Computed values

Task: estimate the HSE06 ΔSCF on r2SCAN+rVV10 geometries result for a Cl atom (bonded to In) of intact adsorbed InCl3 on clean (100) surface of silicon with p(2×2) ordering of buckled dimers (coverage 0.85 × 10¹⁴ cm⁻²) (remark: its lab check passed, but had no case like this; partly dissociated, with a bond stretched by over 18%; at best metastable, as a reacted form is lower; a charge-transfer final state, so the main line may lie higher).
Answer: Cl 2p3/2 core ionization energy (relative to the vacuum level of the surface with no adsorbate, calibrated using one experimental peak) 202.88 eV

Q: What does r2SCAN ΔSCF on r2SCAN+rVV10 geometries give for a Cl atom (bonded to Al) of intact adsorbed AlMeCl2 on pristine Ir(111) (coverage 0.98 × 10¹⁴ cm⁻²) (remark: its lab check passed, but had no case like this)?
A: The Cl 2p3/2 core-electron binding energy (CEBE) from E_F on a scale anchored to one measured line is 198.28 eV.